When N2S3O2 (C2/c, #15) (2 GPa) is calculated with r²SCAN+D3(BJ), the lowest ω_opt(Γ) (< 0 if imaginary) is 42.14 cm^-1.